First-principles data

1. PuCe3Sr4N8 (R-3m): r2SCAN shifted to the HSE06 gap long-wavelength index of refraction 2.81, electronic part of the relative permittivity (εel) 7.91, RI at 589 nm 3.22, birefringence in the long-wavelength limit 0.344, birefringence value (Δn) at λ = 589 nm 0.607, photon energy hν at the 1 per micron onset of direct absorption 1.51 eV
2. C7H5Cl3O (P21/c): r2SCAN+rVV10 shifted to the HSE06 gap long-wavelength index of refraction 1.79, electronic part of the relative permittivity (εel) 3.20, RI at 589 nm 1.83, birefringence in the long-wavelength limit 0.274, birefringence value (Δn) at λ = 589 nm 0.306, Vd 25